ωB97M-V//ωB97X-D3(BJ) run on gaseous MoBr3, name: molybdenum tribromide finished: lowest-energy spin multiplicity = 4
ωB97M-V//PBE0-D3(BJ) run on gaseous IrCp(vtms)(CO), vtms: vinyltrimethylsilane finished: spin multiplicity 2S+1 of the electronic ground state = 1
ωB97M-V//PBE0-D3(BJ) run on gaseous GeMe2 (remark: a structure keeps a stray imaginary mode) finished: spin multiplicity 2S+1 of the electronic ground state = 1
ωB97M-V//ωB97X-D3(BJ) run on gaseous Mo(OSi(OSiH3)3)(OH)Br2 finished: 2S+1 (ground state) = 3